DFT results

Within rev-vdW-DF2, SnPbSeTe in P4/mmm (-1.5% uniaxial strain along [001]) is found to have a ΔE vs. the undeformed cell of 2.678 meV per atom and a longitudinal stress in uniaxial tension (+) or compression (−) of -1.832 GPa. TiVCN in P4/mmm (+3% uniaxial strain along [001]) was studied in DFT-PBEsol (remark: doubtful), where its ΔE vs. the undeformed cell equals 15.83 meV per atom. CsPbSnI₅ in Fmmm (+1% uniaxial strain along [010]) was studied in revPBE+D3(BJ), where its ΔE vs. the undeformed cell equals 0.435 meV per atom and its longitudinal stress in uniaxial tension (+) or compression (−) equals 0.333 GPa. Within MACE-MPA-0 (machine-learned potential), In5GaAlN7 in R3m (+2.4% biaxial strain in the (0001) plane, other dimensions held) is found to have a ΔE vs. the undeformed cell of 14.46 meV per atom and an average of the two in-plane principal stresses (tension taken as positive) of 6.239 GPa.